First-principles data

compound & system & functional & remark & thermochemical onset at 0 K [eV] \\
\hline
gas-phase dissociative ionization e⁻ + PMe2(NiPr2) → PMe(NiPr2) + CH3⁺ + 2 e⁻ & - & PBE0-D3(BJ)//ωB97X-D3(BJ) & not checked against measurements & 12.91 \\
gas-phase dissociative ionization e⁻ + ScCl2(OtBu) → ScCl2⁺ + OtBu + 2 e⁻ & - & r2SCAN-D4//ωB97X-D3(BJ) & not checked against measurements & 12.06 \\
gas-phase dissociative ionization e⁻ + Te(NHMe)(NEtMe) → Te(NHMe)⁺ + NEtMe + 2 e⁻ & - & ωB97M-V//ωB97X-D3(BJ) & not checked against measurements; a ground state's spin is unsure; spin-contaminated & 9.53 \\
gas-phase ion-pair formation e⁻ + Mg(OH)(OtBu) → Mg(OtBu)⁺ (rearranged) + OH⁻ + e⁻ & - & CCSD(T)//ωB97X-D3(BJ) & not checked against measurements & 10.00 \\
the gas-phase dissociative electron attachment e⁻ + PH2(NiPr2) → PH(NiPr2) + H⁻ & - & PBE0-D3(BJ)//ωB97X-D3(BJ) & not checked against measurements & 2.36 \\
gas-phase dissociative ionization e⁻ + SbH2(NHtBu) → SbH2⁺ + NHtBu + 2 e⁻ & - & CCSD(T)//ωB97X-D3(BJ) & not checked against measurements & 10.96 \\
gas-phase dissociative electron attachment e⁻ + Co(tBu-dad)2 → Co(tBu-dad) + tBu-dad⁻ & tBu-dad: 1,4-di-tert-butyl-1,4-diazabutadiene & B2GP-PLYP-D3(BJ)//ωB97X-D3(BJ) & not checked against measurements; a ground state's spin is unsure & 2.91 \\
gas-phase dissociative ionization e⁻ + V(NtBu)H3 → V(NtBu)H2 + H⁺ + 2 e⁻ & - & ωB97M-V//ωB97X-D3(BJ) & not checked against measurements; unsure, as CCSD(T) disagrees & 15.66 \\